DFT results

## TiZnBi<sub>2</sub>O<sub>6</sub> (Cm, monoclinic)
HSE06+D3 results
calculated E<sub>g</sub>: 2.74 eV

## Y<sub>7</sub>Te<sub>8</sub>I<sub>5</sub> (Cm, monoclinic)
hybrid DFT (HSE06) results
calculated E<sub>g</sub>: 1.78 eV